{"formula": "CaPb4TeSe4", "sg": "I4/m", "xc": "HSE", "ΔE_mix vs. I4/m CaPb₄Te₅ and I4/m CaPb₄Se₅ [meV per atom]": 15.92}